Computed values

| Formula | Case | Functional | Partial charge of the reacting Cu atom at the transition state from Bader analysis [e] | Partial charge of the reacting C atom at the transition state from Bader analysis [e] | Partial charge of the reacting H atom at the transition state from Bader analysis [e] |
|---|---|---|---|---|---|
| Cu(111) (clean surface) | reaction RuCpEt(CO)2 → C9H9O2Ru* + H* (by C-H scission; RuCpEt(CO)2 = dicarbonyl(cyclopentadienyl)(ethyl)ruthenium), supercell area of 0.88 nm² | r2SCAN+rVV10 | 0.17 | -0.27 | -0.07 |